Compound	Space group	System	Method	IP [eV]
Al<sub>2</sub>BPAs<sub>2</sub>(11-20)	P3m1	film thickness 3.7 Å	HISS+SOC	5.63
SrPdF6	R-3m	(11-20) surface, 14.5 Å film	HSE	10.21